crystal & case & theory & remark & lowest-energy charge state over the entire In$_{0.5}$Ga$_{0.5}$As bandgap [e] \\
\hline
an As dangling bond (backed by two Ga and one In) with S in place of the As near the interface of Al2O3 on In0.5Ga0.5As(110) & 0.6 Å into the In0.5Ga0.5As from interface 1, the upper (110) face of In0.5Ga0.5As against Al2O3 & r²SCAN & one site in one model; shallow levels aren't counted & 0.00 \\